DFT results

A neutral vacancy on the tungsten sublattice (site 2 of 3) in Ta2NbW3C6 (tantalum niobium tungsten carbide) [Cm] (24-atom host supercell, chemical potentials taken from the elemental phases) was studied in DFT (PBEsol), where its energy of formation equals 5.34 eV.
Within DFT (PBEsol), MgAu8Ga2 intermetallic [C2/m] is found to have a DOS within ~0.4 eV of E_F of 0.263 states/eV per atom, a Hill shear modulus of 26.15 GPa, a Young's modulus (Voigt–Reuss–Hill average) of 73.71 GPa, a ν_H of 0.409, a polycrystalline P-wave velocity of 3.302 km s⁻¹ and a polycrystalline transverse sound velocity of 1.293 km s⁻¹.
Within WC, the (10-10) face of BaTlSb (barium thallium antimonide) [P63mc] (thickness t = 16.7 Å) (remark: doubtful: it includes the strain energy of another functional's geometry) is found to have a surface energy γ of 0.68 J/m^2.
Within WC, NbPd4 intermetallic [I4/m] (remark: doubtful: it includes the strain energy of another functional's geometry) is found to have a heat of formation of -0.38 eV atom⁻¹.
Within MS1, the (0 0 1) face of TaAs2 (tantalum diarsenide) [I4/mmm] (thickness t = 8.5 Å) (remark: doubtful: it includes the strain energy of another functional's geometry) is found to have a surface energy γ of 0.65 J/m^2.
A cobalt substitutional on nickel (6-fold site) in Ti4Ni7Ge6 (titanium nickel germanide) [Im-3m] (1-in-14 replacement) was studied in DFT-LDA (remark: doubtful: it includes the strain energy of another functional's geometry), where its substitution energy E_sub equals -0.29 eV.
ScAlN2 (scandium aluminum nitride) [P4/nmm] was studied in HSE06 hybrid DFT, where its lattice parameter a equals 3.069 Å, its lattice parameter c equals 8.419 Å, its theoretical density equals 4.187 g/cm³, its mean NN distance equals 2.004 Å and its smallest interatomic separation equals 1.922 Å.
An erbium substitutional on indium in 3R-copper indium oxide (1-in-7 replacement) was studied in r²SCAN+SOC, where its M_tot per cell equals 2.95 Bohr magnetons, its largest local magnetic moment (spin contribution) equals 2.839 Bohr magnetons and its maximum absolute m_orb over all atomic sites equals 0.937 Bohr magnetons.